DFT results

r²SCAN gives LiPt2Al4 (P4/mmm, No. 123) an E_form of -0.94 eV per atom.